First-principles data

amorphous InGaZnO4 (cooled at 270 K/ps), In atom (with a share of the trapped electrons; neighbours O at 2.15, 2.20, 2.20, 2.21 and 2.56 Å; nearest metal In at 2.80 Å; 4.25 Å from the defect) at interstitial H (charge -1; as a hydroxyl; nearest metals Ga at 2.3 Å, Ga at 2.8 Å, In at 3.3 Å, In at 3.3 Å and In at 3.6 Å)
functional: LAK ΔSCF on r2SCAN geometries
remark: not checked against measurements; a learned potential made the glass; metals trap two of the electrons, and in HSE06 such forms are almost never as stable as charge +1; without the cell's charged background, about 0.2 eV higher per unit of positive charge
core-level In 3d binding-energy shift (relative to its element's mean in the defect-free film): -0.36 eV